Calculated properties

According to r²SCAN+U, lithium cobalt oxide (I-42d, tetragonal) has a calculated density of 3.78 g/cm3 and an E_hull (compound itself excluded from the hull) of 162 meV/atom. When LiCoO2 (layered rhombohedral, R-3m) is measured, the density is 5.05 g/cm³. According to r²SCAN, Cs3AgPt2Te4 (Immm, orthorhombic) has a formation energy per atom of -0.79 eV atom⁻¹. According to HSE, Cs2HBr (R-3m, rhombohedral) has a calculated band gap of 4.07 eV. According to GGA-PBEsol, Ra2BaUO6 (P1, triclinic) has a magnetization M of 0.00 Bohr magnetons per atom. According to GGA-PBE, KMnI4 (Fdd2, orthorhombic) has a largest site-resolved magnetic moment of 3.65 Bohr magnetons, a volume magnetization μ0M of 0.14 T and a lowest energy among non-FM spin configurations, referenced to FM of 1 meV per magnetic atom. At the r²SCAN+rVV10 level, K2MnS2 (Ibam, orthorhombic) shows a formation energy per atom of -1.35 eV atom⁻¹. According to r²SCAN, Sc4OsCl4 (C2/c, monoclinic) has a formation energy per atom of -1.70 eV atom⁻¹. According to r²SCAN, Ti2NbBi (Ama2, orthorhombic) has a calculated density of 8.75 g/cm3, a cohesive energy of 4.65 eV atom⁻¹ and a N(EF) of 0.74 per eV per atom.